DFT results

Q: What does HSE give for Al4NSb3 (space group I-42m) (+4.5% uniaxial strain along [110], other dimensions held)?
A: The calculated E_g is 0.38 eV.

Q: What does optB88-vdW give for Hf2S10Sn3 (space group P-3m1)?
A: The calculated E_g is 1.10 eV.